Computed values

Task: estimate the r2SCAN result for AlScSr$_2$S$_5$ [No. 36].
Answer: m$_e$* 0.69 m_e

Task: estimate the r2SCAN result for SnYGe [No. 63].
Answer: mean Bader charge on yttrium atoms 1.61 e, mean Bader charge on tin atoms -0.54 e and mean Bader charge on germanium atoms -1.07 e

Task: estimate the r2SCAN+rVV10 result for InRhBa$_2$ [No. 8].
Answer: d ln M/d ln V -10.2 and incompressibility K 9.5 GPa

Task: estimate the r2SCAN+U result for iron(II) oxide [No. 12].
Answer: theoretical logarithmic volume derivative of the minimum direct bandgap -2.52 eV, d ln M/d ln V 0.09 and incompressibility K 143 GPa
As measured, FeO (wüstite, Fm-3m) has a bulk modulus of 154 GPa (298 K, Drickamer press XRD compression).